Computed values

vanadium bromide (VBr$_{3}$) [P$\bar{1}$], calculated at 300 K by r²SCAN+U+rVV10 => median group speed of heat-carrying modes in the direction of best heat conduction 1.5 km/s, median relaxation time τ of the heat carriers in the direction of maximum thermal conductivity 8.6 ps
FeSr$_{2}$O$_{3}$Br [P4/nmm], Sr 3d5/2 core electrons by r²SCAN+U => E$_{B}$ referred to the valence-band maximum (VBM) 132.10 eV
strontium aluminum sulfide (SrAl$_{4}$S$_{7}$) [Pmn2$_{1}$] by DFT-HSE06 => optical dielectric constant 4.29, real part of the refractive index 2.07, birefringence 0.016, below-gap reflectance 0.122, electronic dipole polarizability 34.7 Å³ per formula unit
Ca3UO6 [P21/c] by DFT-r2SCAN => hole Fröhlich coupling constant 5.76, mean longitudinal optical phonon energy 51 meV
NaCdAs [Pnma], holes by HSE06+SOC => largest ratio of power factor to scattering time at room temperature 5.1 ×10¹⁰ W/(m K² s), largest ratio of power factor to scattering time at 600 K 18 ×10¹⁰ W/(m K² s), largest ratio of power factor to scattering time at 900 K 34 ×10¹⁰ W/(m K² s)
strontium gallium aluminum telluride (SrGaAlTe$_{4}$) [P4/nbm], calculated at 600 K by r²SCAN+rVV10 => frequency below which phonons contribute 50% of κ$_{L}$ 32 cm-1, frequency below which phonons contribute 90% of κ$_{L}$ 80 cm-1
BaSr3Bi4O12 [P1] by r²SCAN+SOC (remark: The undoped crystal's own electrons and holes change the coefficient by 10 μV/K or more up to 10¹⁸ per cm³ at 600 K and up to 10¹⁹ at 900 K, and the second set's often at heavier doping and lower temperature too. Those values, of which some even have their sign reversed, hang on the gap, and on giving electrons and holes the same relaxation time. r2SCAN usually makes a gap too narrow. HSE06 gives these bands a gap of 0.96 eV) => undoped electrical conductivity over relaxation time along the best-conducting direction at room temperature 0.00010 ×10¹⁸ per Ω m s, undoped electrical conductivity over relaxation time along the best-conducting direction at 600 K 0.050 ×10¹⁸ per Ω m s, undoped electrical conductivity over relaxation time along the best-conducting direction at 900 K 0.51 ×10¹⁸ per Ω m s, electrical conductivity divided by relaxation time (undoped, second-best conducting axis, 300 K) 6.9e-05 ×10¹⁸ per Ω m s, electrical conductivity divided by relaxation time (undoped, second-best conducting axis, 600 K) 0.038 ×10¹⁸ per Ω m s, electrical conductivity divided by relaxation time (undoped, second-best conducting axis, 900 K) 0.41 ×10¹⁸ per Ω m s
Ca2RuSbO6 [P21/c] by DFT-r2SCAN => maximum phonon frequency 686 cm-1, ω$_{LO}$,max at Γ 686 cm-1, average phonon frequency ⟨ω⟩ 344 cm-1, Debye temperature θ$_{D}$ from the average phonon frequency 659 K, width of the largest phonon bandgap 23 cm-1, ZPVE 63.9 meV per atom
lanthanum gallium oxide (La$_{3}$GaO$_{6}$) [Cmc2$_{1}$] by DFT-r2SCAN => calculated smallest valence-to-conduction band separation at the same k-point 4.55 eV
Sr2YCu2GaO7 [Ima2] by DFT-r2SCAN => rms displacement of O along the a axis at 298 K 0.093 Å, rms displacement of O along the b axis at 298 K 0.089 Å, rms thermal displacement of O atoms parallel to c at 298 K 0.087 Å
Hf$_{3}$O$_{3}$N$_{2}$ [Cmc2$_{1}$] by DFT-r2SCAN (remark: signs depend on the cell's orientation) => e$_{15}$ -0.25 C m⁻², e$_{24}$ -0.11 C m⁻², e$_{31}$ -0.42 C m⁻², e$_{32}$ -0.12 C m⁻², e$_{33}$ -0.87 C m⁻²
calcium magnesium fluoride (CaMg$_{2}$F$_{6}$) [C2/m], calculated at 300 K by DFT-r2SCAN => phonon thermal conductivity in the a direction inside one 100 nm grain 3.2 W/m·K, κ$_{L}$ along b in a single 100 nm grain 5.2 W/m·K, single-grain lattice thermal conductivity κ$_{l}$ (c axis, 100 nm grain) 3.3 W/m·K
Bi$_{2}$P$_{4}$O$_{13}$ [C2/c] by DFT-r2SCAN => average phonon frequency of the Bi atoms 101 cm-1, average phonon frequency of the P atoms 640 cm-1, average phonon frequency of the O atoms 507 cm-1
silver magnesium chromium oxide (Ag$_{2}$MgCr$_{2}$O$_{8}$) [Amm2] by DFT-r2SCAN => average on-site IFC (Ag) 66 N/m, average on-site IFC (Mg) 162 N/m, average on-site IFC (Cr) 931 N/m, average on-site IFC (O) 247 N/m
magnesium tin oxide (MgSn$_{2}$O$_{5}$) [Cmcm], calculated at 600 K by DFT-r2SCAN => κ$_{L}$ along a 5.2 W/m·K, lattice thermal conductivity κ$_{l}$ in the b direction 4.5 W/m·K, κ$_{lat}$ (c axis) 5.0 W/m·K
strontium vanadium oxide (SrV$_{2}$O$_{6}$) [C222], CB electrons by r²SCAN+SOC => S (300 K, doping 1e+18 cm⁻³) -690 μV/K, S (300 K, doping 1e+19 cm⁻³) -492 μV/K, S (300 K, doping 1e+20 cm⁻³) -298 μV/K, S (300 K, doping 1e+21 cm⁻³) -123 μV/K